Computed values

Formula & Case & Functional & Remark & Smallest-magnitude principal component of A(²⁷Al) [MHz] & ²⁷Al principal hyperfine constant A$_{ii}$ (middle in magnitude) [MHz] & Aluminum-27 A-tensor principal value with the largest magnitude [MHz] \\
\hline
wurtzite aluminum nitride & complex of a titanium-on-aluminum substitution and a scandium-on-aluminum substitution, charge -1, spin 1, about Cs symmetry, nucleus: Al with 4 N at 1.86 to 1.90 Å, 2.92 Å from the atom with the most spin, mean of 2 alike & HSE06 & the isotropic part lacks core polarization & 5.10 & 5.25 & 6.34 \\